Simulation summary

When tungsten impurity at the CSL Σ9 (114)[1-10] symmetric tilt boundary in fcc iridium (area per solute atom of 1.25 nm²) is calculated with r2SCAN meta-GGA (remark: not checked against measurements; the parted cell's thin grains changed as it relaxed), the free-surface segregation energy, ΔE<sub>seg</sub>^FS, relative to substitutional solute in bulk Ir, with the solute where cleavage leaves it (negative = segregation favored) is 0.44 eV. We ran r2SCAN meta-GGA on Mg at the Ir(111)/α-quartz SiO<sub>2</sub>(0001) coincidence interface with O-terminated SiO<sub>2</sub> (0.83 nm² of interface per solute atom, surface cell ratio 13:4, relative rotation 13.9°, residual SiO<sub>2</sub> strain -0.4% / -0.4%) (remark: not checked against measurements; an idealized interface, with no sites tried inside the SiO2; the partner has distorted; a lower, rearranged form isn't counted; the fracture surfaces are metastable; the bare oxygen-rich face may have a lower form) and found that its surface segregation energy E<sub>seg</sub>^surf relative to substitution in bulk Ir, solute on the Ir fracture surface (negative if bound) is -0.85 eV.